Relaxed structures from a DFT study of an ordered monolayer of the sulfonic acid C4H10O3S (R-SO3H → RSO3* + H*, R = butyl, H* on a surface anion) on bare β-Ga2O3(010)

They can include metastable forms, forms that only their symmetry keeps from distorting, and reference structures, such as a clean host or a free molecule. Many lattices were held, and may come from another functional. Learned potentials proposed many of the starting structures, and made any amorphous part.

A slab (12 C, 24 Ga, 30 H, 45 O and 3 S atoms), relaxed in rev-vdW-DF2 with the first 20 atoms held:
114
Lattice="2.8843 11.8541 0 -5.7975 0 0 0 0 36" pbc="T T F"
O -4.342 0.069 1.014
O -4.298 3.641 1.036
O -1.664 3.983 1
O -1.263 7.878 1
O 1.372 8.219 1.035
O 1.416 11.791 1.014
Ga -4.383 1.8 1.404
Ga -0.049 4.481 1.366
Ga -2.877 7.38 1.366
Ga 1.456 10.06 1.404
Ga -1.458 0.983 2.488
Ga -2.792 4.064 2.47
Ga -0.135 7.796 2.471
Ga -1.469 10.877 2.488
O 0.099 5.854 2.574
O -3.025 6.006 2.574
O 0.068 2.008 2.723
O -2.979 2.07 2.684
O 0.053 9.79 2.684
O -2.995 9.852 2.723
O -1.497 0.017 4.135
O -4.218 3.888 4.141
O -1.625 4.069 4.112
O -1.302 7.794 4.118
O 1.292 7.972 4.149
O -1.429 11.837 4.135
Ga -4.455 1.912 4.25
Ga 0.007 4.91 4.205
Ga -2.934 6.946 4.22
Ga 1.535 9.944 4.252
Ga -1.442 1.037 5.677
O -3.01 2.072 5.695
Ga -2.781 4.055 5.671
O 0.058 5.909 5.744
Ga -0.149 7.808 5.678
O 0.09 9.783 5.714
Ga -1.479 10.819 5.677
O 0.154 1.948 5.76
O -2.979 5.956 5.764
O -3.074 9.907 5.764
O -4.215 3.871 7.223
O -1.53 4.01 7.226
O -1.392 7.814 7.25
O -1.526 0.046 7.261
Ga -4.376 1.9 7.267
Ga 0.053 4.919 7.318
O 1.293 7.98 7.269
Ga 1.471 9.961 7.278
O -1.382 11.822 7.252
Ga -2.98 6.88 7.399
O -3.006 2.157 8.706
Ga -2.706 4.026 8.737
Ga -0.219 7.858 8.731
O 0.097 9.722 8.74
Ga -1.527 1.1 8.781
O 0.162 1.782 8.763
O -3.052 10.103 8.756
Ga -1.368 10.806 8.79
O -3.1 5.815 8.91
O 0.196 6.009 8.865
H 1.221 5.918 9.11
H 0.482 2.416 9.484
H -3.366 9.463 9.469
O -4.827 3.651 10.345
O -3.781 8.172 10.301
O -1.482 3.772 10.353
O -1.326 7.916 10.409
O -1.685 0.198 10.469
O -1.251 11.703 10.47
S -0.223 4.032 11.152
S -2.599 8.088 11.2
S -2.932 0.157 11.336
H -2.549 5.78 11.631
O -0.14 5.349 11.738
H 0.575 9.8 11.764
H -0.111 1.848 12.002
O -3.159 1.346 12.108
O -2.5 9.25 12.071
C -2.842 6.652 12.233
H -3.935 6.615 12.382
C 0.218 10.622 12.408
C -0.324 2.823 12.471
H -1.372 2.82 12.807
H -0.792 10.362 12.767
H 2.189 11.145 13.117
H -4.127 3.256 13.164
H -0.995 6.848 13.339
C -2.074 6.767 13.548
C 1.187 10.96 13.537
C 0.661 3.139 13.59
H -2.061 4.637 13.92
H -2.028 0.026 14.049
H 1.453 8.866 14.002
H -4.917 1.065 14.149
H 0.389 4.101 14.056
H -2.378 7.691 14.068
C -2.332 5.564 14.455
C 1.259 9.808 14.544
C -5.116 2.031 14.646
H -3.415 5.489 14.666
H 0.277 9.691 15.039
H -0.319 1.944 15.111
H -2.457 10.11 15.103
H -3.053 2.331 15.275
H -0.471 5.73 15.58
C 2.352 10.036 15.588
C -4.06 2.278 15.723
C -1.555 5.655 15.768
H 2.181 10.972 16.146
H -4.24 3.23 16.25
H -1.853 6.548 16.343
H -3.404 9.212 16.317
H -1.728 4.772 16.404
H -4.054 1.473 16.475

A slab (12 C, 24 Ga, 30 H, 45 O and 3 S atoms), relaxed in rev-vdW-DF2 with the first 20 atoms held:
114
Lattice="2.8843 11.8541 0 -5.7975 0 0 0 0 36" pbc="T T F"
O -4.342 0.069 1.014
O -4.298 3.641 1.036
O -1.664 3.983 1
O -1.263 7.878 1
O 1.372 8.219 1.035
O 1.416 11.791 1.014
Ga -4.383 1.8 1.404
Ga -0.049 4.481 1.366
Ga -2.877 7.38 1.366
Ga 1.456 10.06 1.404
Ga -1.458 0.983 2.488
Ga -2.792 4.064 2.47
Ga -0.135 7.796 2.471
Ga -1.469 10.877 2.488
O 0.099 5.854 2.574
O -3.025 6.006 2.574
O 0.068 2.008 2.723
O -2.979 2.07 2.684
O 0.053 9.79 2.684
O -2.995 9.852 2.723
O -1.497 0.018 4.134
O -4.219 3.886 4.14
O -1.627 4.068 4.115
O -1.305 7.795 4.113
O -1.429 11.835 4.139
Ga 0.006 4.907 4.202
Ga -2.934 6.944 4.22
O 1.293 7.974 4.152
Ga -4.455 1.91 4.25
Ga 1.538 9.947 4.254
Ga -1.442 1.038 5.674
O -3.01 2.069 5.696
Ga -2.784 4.053 5.675
O 0.057 5.911 5.737
Ga -0.151 7.81 5.669
O 0.09 9.786 5.716
Ga -1.478 10.824 5.688
O 0.154 1.946 5.76
O -2.979 5.955 5.764
O -3.075 9.914 5.769
O -4.212 3.869 7.214
O -1.528 4.006 7.232
O -1.393 7.819 7.232
O -1.534 0.048 7.259
Ga -4.379 1.903 7.272
Ga 0.056 4.915 7.306
O 1.296 7.988 7.27
Ga 1.466 9.966 7.28
O -1.384 11.824 7.267
Ga -2.977 6.882 7.397
O -3.01 2.166 8.718
Ga -0.216 7.859 8.707
O 0.084 9.726 8.748
Ga -1.538 1.099 8.779
O 0.153 1.778 8.762
Ga -2.696 4.031 8.75
O 0.193 6.009 8.841
O -3.06 10.113 8.766
Ga -1.376 10.824 8.819
O -3.107 5.816 8.903
H 1.215 5.915 9.093
H 0.459 2.426 9.478
H -3.397 9.5 9.488
O -4.868 3.67 10.297
O -1.374 7.817 10.332
O 1.976 8.178 10.319
O -1.522 3.791 10.423
O -1.662 0.195 10.462
O -1.224 11.72 10.506
S -0.224 4.083 11.146
S -2.6 8.089 11.16
S -2.877 0.078 11.368
H -3.14 5.859 11.64
H 0.068 9.62 11.617
O -0.109 5.422 11.676
O -2.409 9.285 11.966
H -0.414 1.941 12.127
O -3.071 1.198 12.247
C -2.829 6.712 12.265
C 0.362 10.441 12.286
H 1.462 10.428 12.369
C -0.189 2.942 12.527
H -1.833 6.502 12.68
H -4.925 2.951 12.827
H 0.968 7.278 12.85
C -3.86 7.075 13.335
H -2.153 3.098 13.409
H -1.35 10.805 13.58
C -1.111 3.345 13.672
C -0.33 10.392 13.651
H -1.057 4.436 13.82
H -4.301 5.021 13.84
H -3.539 7.998 13.85
H -0.464 9.324 13.899
C -4.034 5.956 14.363
H -2.296 0.295 14.492
H -0.606 1.559 14.795
H 1.465 10.646 14.827
C 0.452 11.09 14.761
H -3.071 5.768 14.872
H -0.283 6.473 14.907
C -0.711 2.644 14.974
H 0.291 2.999 15.28
C 0.692 6.302 15.396
H -2.714 2.503 15.822
H 0.953 7.223 15.945
C -1.717 2.889 16.097
H 0.562 5.496 16.136
C -0.255 10.985 16.11
H -1.25 11.461 16.069
H -1.824 3.967 16.304
H -0.403 9.932 16.402
H 0.319 11.479 16.909
H -1.411 2.396 17.032

A slab (12 C, 24 Ga, 30 H, 45 O and 3 S atoms), relaxed in rev-vdW-DF2 with the first 20 atoms held:
114
Lattice="2.8843 11.8541 0 -5.7975 0 0 0 0 36" pbc="T T F"
O -4.342 0.069 1.014
O -4.298 3.641 1.036
O -1.664 3.983 1
O -1.263 7.878 1
O 1.372 8.219 1.035
O 1.416 11.791 1.014
Ga -4.383 1.8 1.404
Ga -0.049 4.481 1.366
Ga -2.877 7.38 1.366
Ga 1.456 10.06 1.404
Ga -1.458 0.983 2.488
Ga -2.792 4.064 2.47
Ga -0.135 7.796 2.471
Ga -1.469 10.877 2.488
O 0.099 5.854 2.574
O -3.025 6.006 2.574
O 0.068 2.008 2.723
O -2.979 2.07 2.684
O 0.053 9.79 2.684
O -2.995 9.852 2.723
O -1.493 0.029 4.149
O -4.22 3.876 4.143
O -1.625 4.052 4.103
O -1.299 7.804 4.109
O 1.293 7.983 4.15
O -1.436 11.833 4.142
Ga 0.004 4.901 4.2
Ga -2.931 6.956 4.208
Ga -4.457 1.903 4.258
Ga 1.528 9.958 4.255
Ga -1.435 1.034 5.707
O -3.014 2.045 5.706
Ga -2.789 4.05 5.653
O 0.057 5.894 5.735
O -2.974 5.958 5.736
Ga -0.138 7.804 5.661
O 0.085 9.812 5.709
Ga -1.491 10.831 5.696
O 0.16 1.945 5.782
O -3.089 9.922 5.779
O -4.203 3.866 7.207
O -1.556 3.991 7.199
O -1.359 7.822 7.217
O 1.284 7.979 7.225
O -1.458 0.067 7.332
Ga -4.372 1.896 7.295
Ga 0.034 4.886 7.303
Ga 1.445 9.974 7.282
O -1.471 11.813 7.307
Ga -2.958 6.913 7.352
O -3.021 2.107 8.712
Ga -2.757 4.051 8.683
Ga -0.135 7.838 8.672
O -3.016 9.761 8.737
O 0.084 9.778 8.679
Ga -1.489 1.154 8.837
O 0.086 2.129 8.767
O -3.121 5.869 8.838
O 0.173 5.94 8.842
Ga -1.442 10.725 8.801
H 1.214 5.89 9.059
H -3.362 9.257 9.512
H 0.467 2.53 9.588
O -1.822 3.854 10.44
O -1.161 8.002 10.424
O -1.644 11.74 10.411
O -1.208 0.133 10.467
O 1.235 8.014 10.463
O -4.228 3.844 10.708
S -5.736 0.111 11.309
S -2.959 4.04 11.447
S 0.034 8.107 11.361
H 2.345 9.752 11.692
H -0.324 5.84 11.777
O 0.242 1.299 12.097
H -3.017 1.783 12.123
O -2.848 5.286 12.178
O -0.015 9.294 12.195
C -2.962 10.506 12.324
C 0.064 6.661 12.403
H -1.906 10.214 12.463
C -2.713 2.715 12.626
H 1.137 6.477 12.578
H -1.622 2.69 12.784
H -1.784 7.019 13.472
H 1.168 11.25 13.516
C -0.718 6.846 13.699
C 2.112 10.697 13.658
H -4.554 2.865 13.751
C -3.47 2.967 13.926
H -0.891 4.718 14.021
H 1.807 9.682 13.97
H -3.29 4.006 14.248
H -0.341 7.735 14.235
H -5.554 0.542 14.538
C -0.579 5.61 14.592
H -3.185 0.969 14.711
H 0.487 5.461 14.843
H -1.834 10.851 14.758
C -2.833 11.329 14.759
C -3.021 2.013 15.033
H -1.93 2.122 15.183
H -2.476 5.843 15.639
C -1.404 5.724 15.872
C 2.325 11.163 16.138
H -4.844 2.183 16.22
H 1.322 11.616 16.171
C -3.753 2.276 16.348
H 2.216 10.096 16.393
H -1.294 4.83 16.506
H -1.095 6.598 16.468
H -3.549 3.296 16.714
H -2.865 11.636 16.924
H -3.446 1.569 17.135

A slab (12 C, 24 Ga, 30 H, 45 O and 3 S atoms), relaxed in rev-vdW-DF2 with the first 20 atoms held:
114
Lattice="2.8843 11.8541 0 -5.7975 0 0 0 0 36" pbc="T T F"
O -4.342 0.069 1.014
O -4.298 3.641 1.036
O -1.664 3.983 1
O -1.263 7.878 1
O 1.372 8.219 1.035
O 1.416 11.791 1.014
Ga -4.383 1.8 1.404
Ga -0.049 4.481 1.366
Ga -2.877 7.38 1.366
Ga 1.456 10.06 1.404
Ga -1.458 0.983 2.488
Ga -2.792 4.064 2.47
Ga -0.135 7.796 2.471
Ga -1.469 10.877 2.488
O 0.099 5.854 2.574
O -3.025 6.006 2.574
O 0.068 2.008 2.723
O -2.979 2.07 2.684
O 0.053 9.79 2.684
O -2.995 9.852 2.723
O -1.492 0.024 4.14
O -4.219 3.886 4.145
O -1.624 4.061 4.098
O -1.301 7.804 4.106
O -1.436 11.822 4.147
Ga -4.456 1.898 4.248
Ga 0.005 4.911 4.205
Ga -2.931 6.952 4.217
O 1.292 7.976 4.158
Ga 1.537 9.953 4.259
Ga -2.789 4.059 5.648
Ga -1.444 1.044 5.685
O -3.032 2.046 5.687
O 0.047 5.898 5.749
Ga -0.148 7.808 5.665
O 0.113 9.805 5.719
Ga -1.478 10.806 5.698
O 0.154 1.953 5.76
O -2.96 5.972 5.76
O -3.077 9.898 5.78
O -4.234 3.902 7.218
O -1.584 3.902 7.174
O -1.339 7.926 7.211
O -1.446 0.064 7.293
Ga -4.383 1.885 7.259
Ga -0.026 4.862 7.302
O 1.315 7.952 7.291
Ga 1.48 9.974 7.297
O -1.465 11.8 7.298
Ga -2.898 6.928 7.386
O -3.043 2.081 8.66
O 0.087 2.127 8.717
Ga -2.864 4.033 8.668
Ga -0.076 7.872 8.686
O 0.134 9.812 8.726
Ga -1.491 1.182 8.77
O -0.17 5.929 8.837
O -2.98 9.778 8.763
Ga -1.405 10.749 8.817
O -2.769 5.871 8.864
H -1.175 5.856 9.078
H 0.48 2.553 9.52
H -3.309 9.326 9.577
O -1.304 0.169 10.387
O -1.187 8.023 10.413
O -1.731 11.818 10.415
O -1.81 3.734 10.479
O -4.215 3.777 10.451
O 1.192 7.911 10.531
S 2.792 11.697 11.237
S -3.032 3.646 11.368
S -0.034 7.805 11.384
H -2.764 5.928 11.778
H 0.343 2.032 11.942
O -3.15 10.407 11.858
H 0.175 10.073 11.956
O -3.034 2.457 12.203
O -0.144 6.591 12.159
C -3.064 5.084 12.423
C -0.029 1.132 12.459
C -0.113 9.177 12.528
H -1.093 1.296 12.71
H -4.129 5.217 12.676
H -1.18 9.255 12.793
H -3.932 0.601 13.342
H -1.133 4.773 13.34
H 1.811 8.761 13.419
C -4.973 0.757 13.664
C -2.18 4.918 13.655
C 0.774 8.943 13.747
H -2.034 7.047 13.98
H -2.455 11.666 14.1
H -4.771 2.831 14.235
H -2.489 4.017 14.213
H 1.019 11.053 14.156
H 0.435 8.033 14.271
C -2.269 6.143 14.568
C -5.022 1.869 14.717
C 0.742 10.134 14.706
H -3.31 6.262 14.923
H -0.258 1.969 15.099
H -0.292 10.293 15.064
H -0.274 5.947 15.416
H -3.017 1.553 15.503
H -3.079 9.792 15.562
C -1.319 6.039 15.76
C -4.056 1.606 15.871
C 1.678 9.94 15.898
H -4.282 0.651 16.374
H -1.546 5.152 16.374
H -1.384 6.924 16.412
H 1.393 9.05 16.484
H -4.106 2.405 16.627
H 1.661 10.809 16.574

A slab (8 C, 24 Ga, 20 H, 42 O and 2 S atoms), relaxed in rev-vdW-DF2 with the first 20 atoms held:
96
Lattice="2.8843 11.8541 0 -5.7975 0 0 0 0 36" pbc="T T F"
O -4.342 0.069 1.014
O -4.298 3.641 1.036
O -1.664 3.983 1
O -1.263 7.878 1
O 1.372 8.219 1.035
O 1.416 11.791 1.014
Ga -4.383 1.8 1.404
Ga -0.049 4.481 1.366
Ga -2.877 7.38 1.366
Ga 1.456 10.06 1.404
Ga -1.458 0.983 2.488
Ga -2.792 4.064 2.47
Ga -0.135 7.796 2.471
Ga -1.469 10.877 2.488
O 0.099 5.854 2.574
O -3.025 6.006 2.574
O 0.068 2.008 2.723
O -2.979 2.07 2.684
O 0.053 9.79 2.684
O -2.995 9.852 2.723
O -1.632 4.059 4.115
O -1.316 7.796 4.073
O 1.302 7.981 4.12
O -1.429 11.842 4.148
O -1.495 0.046 4.157
O -4.23 3.868 4.17
Ga 0.001 4.901 4.21
Ga -2.937 6.941 4.199
Ga -4.476 1.897 4.276
Ga 1.545 9.98 4.273
Ga -0.118 7.836 5.563
Ga -1.46 1.015 5.735
Ga -2.793 4.035 5.663
O -2.994 5.939 5.735
O 0.052 5.916 5.734
O 0.11 9.8 5.699
Ga -1.449 10.834 5.712
O 0.137 1.94 5.81
O -3.026 2.07 5.756
O -3.056 9.935 5.765
O -1.374 7.846 7.098
O 1.313 7.977 7.131
O -1.565 4.089 7.242
O -1.519 0.019 7.338
O -4.247 3.905 7.311
Ga -2.944 6.957 7.291
O -1.404 11.796 7.328
Ga -4.446 1.876 7.351
Ga 0.033 4.993 7.362
Ga 1.625 9.953 7.399
Ga -0.102 7.852 8.46
O -3.08 2.155 8.746
Ga -2.743 4.016 8.699
O 0.016 1.905 8.797
O 0.087 9.634 8.821
O -2.985 9.661 8.795
Ga -1.492 10.621 8.803
Ga -1.618 1.063 8.862
O -3.123 5.92 8.876
O 0.121 6.091 8.892
H -4.134 5.995 9.096
H 0.297 2.467 9.582
O -1.839 3.906 10.422
O -1.264 11.687 10.395
O -1.709 0.22 10.552
O 0.587 3.65 10.699
H 0.033 6.216 11.077
H -2.506 6.253 11.159
H -3.541 8.604 11.287
S -0.082 11.705 11.34
S -0.672 4.015 11.391
H -1.068 8.324 11.489
H -3.506 2.087 11.768
C -0.547 5.734 11.874
C -1.9 6.414 12.064
O 0.123 10.5 12.088
C -1.724 7.918 12.282
C -3.05 8.673 12.272
C -3.306 1.218 12.416
H -2.905 9.744 12.476
O -0.959 3.238 12.578
H -5.407 0.911 12.825
H 0.053 5.712 12.799
H -2.352 1.393 12.937
H -2.445 5.957 12.91
H -3.746 8.282 13.033
H -1.18 8.104 13.226
C -4.453 0.917 13.378
H -1.431 11.77 13.822
H -4.575 2.972 14.04
C -4.501 1.968 14.492
H -0.834 1.839 14.902
H -3.55 1.94 15.053
C 0.122 1.744 15.441
H 0.162 0.74 15.895
H 0.12 2.483 16.256

A slab (8 C, 24 Ga, 20 H, 42 O and 2 S atoms), relaxed in rev-vdW-DF2 with the first 20 atoms held:
96
Lattice="2.8843 11.8541 0 -5.7975 0 0 0 0 36" pbc="T T F"
O -4.342 0.069 1.014
O -4.298 3.641 1.036
O -1.664 3.983 1
O -1.263 7.878 1
O 1.372 8.219 1.035
O 1.416 11.791 1.014
Ga -4.383 1.8 1.404
Ga -0.049 4.481 1.366
Ga -2.877 7.38 1.366
Ga 1.456 10.06 1.404
Ga -1.458 0.983 2.488
Ga -2.792 4.064 2.47
Ga -0.135 7.796 2.471
Ga -1.469 10.877 2.488
O 0.099 5.854 2.574
O -3.025 6.006 2.574
O 0.068 2.008 2.723
O -2.979 2.07 2.684
O 0.053 9.79 2.684
O -2.995 9.852 2.723
O -1.639 4.059 4.12
O -1.318 7.801 4.065
O 1.293 7.977 4.121
O -1.496 0.05 4.153
O -4.229 3.873 4.175
Ga -0.003 4.899 4.218
Ga -2.937 6.942 4.199
O -1.43 11.835 4.151
Ga -4.472 1.897 4.271
Ga 1.54 9.981 4.263
Ga -0.124 7.82 5.561
Ga -1.462 1.027 5.725
Ga -2.795 4.054 5.677
O -2.999 5.963 5.747
O 0.127 9.818 5.707
O -3.066 9.917 5.748
Ga -1.46 10.816 5.709
O 0.142 1.938 5.804
O -3.039 2.064 5.753
O 0.013 5.896 5.758
O -1.371 7.948 7.051
O 1.268 7.945 7.133
O -1.482 0.028 7.329
Ga -4.425 1.853 7.322
O -4.278 3.937 7.308
O -1.614 4.011 7.263
Ga -2.931 7.035 7.28
O -1.433 11.768 7.337
Ga -0.042 4.979 7.401
Ga 1.566 9.953 7.356
Ga -0.111 7.862 8.463
O -3.066 2.077 8.724
O 0.011 2.071 8.75
Ga -2.903 3.999 8.699
O -3.031 9.541 8.714
Ga -1.557 1.085 8.84
O -2.81 5.986 8.844
Ga -1.57 10.563 8.781
O -0.199 6.099 8.912
O 0.044 9.657 8.851
H -1.811 6.051 9.077
H 0.388 2.548 9.529
O -4.424 3.907 10.318
O -1.847 11.66 10.387
O -1.409 0.107 10.461
O -2.057 3.976 10.597
H -3.054 6.367 11.11
H 1.275 8.126 11.208
H 0.222 5.821 11.343
S 2.722 11.607 11.271
S -3.365 4.083 11.373
H -1.252 7.957 11.357
H 0.104 2.027 11.761
C -3.501 5.779 11.924
O -3.263 10.386 11.996
C 0.787 7.758 12.131
C 0.851 6.227 12.153
C -0.633 8.312 12.201
H -0.628 9.411 12.162
C 0.08 1.118 12.383
O -3.455 3.194 12.506
H -4.708 0.972 12.799
H -2.865 5.857 12.821
H -1.993 1.248 12.985
H 1.39 8.177 12.955
H 0.468 5.829 13.11
H -1.149 8.011 13.128
C -0.999 1.19 13.458
H -0.825 3.328 13.699
H -0.97 0.275 14.073
C -0.79 2.428 14.338
H 0.224 2.399 14.778
H -2.85 2.606 15.009
C -1.841 2.533 15.442
H -1.812 1.653 16.104
H -1.675 3.425 16.066

A slab (8 C, 24 Ga, 20 H, 42 O and 2 S atoms), relaxed in rev-vdW-DF2 with the first 20 atoms held:
96
Lattice="2.8843 11.8541 0 -5.7975 0 0 0 0 36" pbc="T T F"
O -4.342 0.069 1.014
O -4.298 3.641 1.036
O -1.664 3.983 1
O -1.263 7.878 1
O 1.372 8.219 1.035
O 1.416 11.791 1.014
Ga -4.383 1.8 1.404
Ga -0.049 4.481 1.366
Ga -2.877 7.38 1.366
Ga 1.456 10.06 1.404
Ga -1.458 0.983 2.488
Ga -2.792 4.064 2.47
Ga -0.135 7.796 2.471
Ga -1.469 10.877 2.488
O 0.099 5.854 2.574
O -3.025 6.006 2.574
O 0.068 2.008 2.723
O -2.979 2.07 2.684
O 0.053 9.79 2.684
O -2.995 9.852 2.723
O -1.501 0.017 4.147
O -4.228 3.882 4.12
O -1.611 4.068 4.072
O -1.294 7.799 4.119
Ga 0.01 4.922 4.202
Ga -2.929 6.959 4.21
O 1.301 7.99 4.171
O -1.433 11.815 4.154
Ga -4.472 1.882 4.273
Ga 1.549 9.962 4.275
Ga -2.808 4.027 5.563
Ga -1.481 1.028 5.708
O -3.038 2.063 5.693
O -2.976 5.946 5.736
O 0.067 5.919 5.742
Ga -0.136 7.823 5.67
Ga -1.467 10.842 5.729
O 0.127 1.926 5.76
O 0.099 9.787 5.757
O -3.063 9.915 5.803
O -4.243 3.88 7.129
O -1.556 4.008 7.098
O -1.519 0.065 7.321
Ga 0.012 4.9 7.299
O -1.36 7.765 7.259
O 1.32 7.951 7.317
Ga 1.522 9.985 7.345
O -1.398 11.848 7.323
Ga -4.552 1.908 7.392
Ga -2.961 6.862 7.368
Ga -2.833 4 8.459
Ga -0.174 7.841 8.711
O 0.159 9.707 8.744
Ga -1.426 1.233 8.801
O -3.008 2.215 8.815
O 0.066 2.193 8.795
O -2.931 9.983 8.774
Ga -1.294 10.812 8.848
O -3.052 5.76 8.889
O 0.186 5.927 8.892
H 1.196 5.848 9.11
H -3.185 9.377 9.538
O -1.631 0.145 10.386
O -0.995 7.94 10.491
O -1.191 11.65 10.541
O -3.447 8.174 10.551
H -2.005 5.542 10.911
H -3.511 3.73 11.201
S -2.807 0.113 11.336
S -2.25 7.814 11.347
H -0.186 3.988 11.418
H 1.292 6.086 11.372
H 0.615 9.718 11.701
C -2.384 6.086 11.786
O -2.982 1.297 12.124
C -3.937 4.141 12.138
C -3.816 5.666 12.123
H 0.39 2.546 12.28
C 0.423 3.646 12.271
C 0.383 10.561 12.372
H -1.686 5.952 12.626
O -2.083 8.584 12.561
H -0.591 10.362 12.846
H -3.312 3.719 12.943
H 2.463 10.864 12.886
H -4.117 6.088 13.099
H -0.045 4.012 13.2
C 1.485 10.836 13.395
H 1.321 11.822 13.861
H 1.576 8.762 14.002
C 1.49 9.753 14.478
H 0.521 9.771 15.009
H -2.191 9.867 14.956
C -3.162 9.947 15.469
H 2.582 10.937 15.951
H -3.185 9.185 16.263

A slab (4 C, 24 Ga, 10 H, 39 O and 1 S atoms), relaxed in rev-vdW-DF2 with the first 20 atoms held:
78
Lattice="2.8843 11.8541 0 -5.7975 0 0 0 0 36" pbc="T T F"
O -4.342 0.069 1.014
O -4.298 3.641 1.036
O -1.664 3.983 1
O -1.263 7.878 1
O 1.372 8.219 1.035
O 1.416 11.791 1.014
Ga -4.383 1.8 1.404
Ga -0.049 4.481 1.366
Ga -2.877 7.38 1.366
Ga 1.456 10.06 1.404
Ga -1.458 0.983 2.488
Ga -2.792 4.064 2.47
Ga -0.135 7.796 2.471
Ga -1.469 10.877 2.488
O 0.099 5.854 2.574
O -3.025 6.006 2.574
O 0.068 2.008 2.723
O -2.979 2.07 2.684
O 0.053 9.79 2.684
O -2.995 9.852 2.723
O -1.502 0.026 4.147
O -4.238 3.87 4.146
O -1.615 4.054 4.077
O -1.328 7.82 4.076
Ga 0.002 4.92 4.22
Ga -2.945 6.944 4.213
O 1.294 7.998 4.151
O -1.428 11.821 4.153
Ga -4.482 1.883 4.287
Ga 1.557 9.975 4.262
Ga -2.799 4.013 5.587
Ga -0.16 7.838 5.587
Ga -1.488 1.01 5.722
O -3.048 2.041 5.725
O -2.973 5.935 5.736
O 0.038 5.94 5.745
O 0.108 9.817 5.744
Ga -1.461 10.87 5.739
O 0.142 1.859 5.809
O -3.065 9.964 5.8
O -1.539 3.961 7.099
O -1.398 7.931 7.137
O -4.283 3.896 7.16
O 1.364 7.983 7.193
Ga 1.501 9.961 7.306
O -1.556 0.033 7.351
Ga -4.541 1.916 7.441
Ga -0.012 4.967 7.373
Ga -2.912 6.875 7.365
O -1.401 11.793 7.389
Ga -2.851 4.13 8.452
Ga -0.072 7.715 8.472
Ga -1.476 1.269 8.774
O -3.007 2.303 8.806
O 0.111 2.047 8.905
O -2.918 5.873 8.898
O -0.002 5.977 8.906
O 0.109 9.551 8.861
O -3.024 9.848 8.879
Ga -1.347 10.679 8.858
H 2.232 10.041 9.676
O -1.823 0.177 10.375
O -1.327 11.468 10.585
H -4.073 2.158 10.846
H -1.561 2.69 11.189
S -2.997 0.153 11.334
H -3.389 4.487 11.26
H -0.969 5.159 11.33
C -3.484 1.832 11.718
C -2.302 2.757 12.006
C -2.766 4.214 12.134
C -1.591 5.185 12.24
H -1.948 6.219 12.364
O 0.194 11.261 12.518
H -4.15 1.713 12.589
H -1.782 2.441 12.927
H -3.428 4.312 13.014
H -0.953 4.943 13.106

A slab (4 C, 24 Ga, 10 H, 39 O and 1 S atoms), relaxed in rev-vdW-DF2 with the first 20 atoms held:
78
Lattice="2.8843 11.8541 0 -5.7975 0 0 0 0 36" pbc="T T F"
O -4.342 0.069 1.014
O -4.298 3.641 1.036
O -1.664 3.983 1
O -1.263 7.878 1
O 1.372 8.219 1.035
O 1.416 11.791 1.014
Ga -4.383 1.8 1.404
Ga -0.049 4.481 1.366
Ga -2.877 7.38 1.366
Ga 1.456 10.06 1.404
Ga -1.458 0.983 2.488
Ga -2.792 4.064 2.47
Ga -0.135 7.796 2.471
Ga -1.469 10.877 2.488
O 0.099 5.854 2.574
O -3.025 6.006 2.574
O 0.068 2.008 2.723
O -2.979 2.07 2.684
O 0.053 9.79 2.684
O -2.995 9.852 2.723
O -1.502 0.025 4.145
O -4.235 3.872 4.145
O -1.615 4.055 4.078
O -1.326 7.819 4.077
O -1.426 11.823 4.149
Ga 0.003 4.92 4.222
Ga -2.943 6.944 4.214
O 1.294 7.996 4.152
Ga -4.48 1.887 4.283
Ga 1.557 9.973 4.264
Ga -2.797 4.018 5.592
Ga -0.159 7.835 5.59
Ga -1.484 1.011 5.718
O -3.048 2.041 5.73
O -2.97 5.94 5.739
O 0.043 5.936 5.75
O 0.113 9.814 5.745
Ga -1.455 10.867 5.73
O 0.139 1.871 5.795
O -3.06 9.963 5.798
O -1.542 3.963 7.103
O -1.393 7.931 7.142
O -4.266 3.897 7.159
O 1.377 7.986 7.204
O -1.555 0.032 7.346
Ga 1.517 9.959 7.312
Ga -4.533 1.923 7.423
Ga -0.007 4.956 7.378
Ga -2.904 6.867 7.375
O -1.401 11.804 7.37
Ga -2.844 4.119 8.47
Ga -0.064 7.716 8.475
Ga -1.471 1.273 8.762
O 0.088 2.106 8.847
Ga -1.328 10.695 8.839
O -3.007 2.299 8.861
O -2.913 5.865 8.907
O 0.006 5.976 8.904
O 0.115 9.556 8.862
O -3.007 9.875 8.895
H 2.249 10.125 9.678
O -1.668 0.115 10.354
O -1.226 11.669 10.473
H -4.894 2.112 10.895
H -0.499 4.228 11.053
S -2.858 0.065 11.3
H -2.384 2.359 11.384
H -3.837 4.3 11.501
C -4.491 2.275 11.909
C -3.067 1.73 11.973
C -0.118 4.367 12.078
C -4.51 3.78 12.209
H -0.12 5.449 12.276
O 0.225 10.953 12.34
H -5.135 1.732 12.623
H -0.815 3.891 12.788
H -2.675 1.645 12.999
H -4.108 3.982 13.219
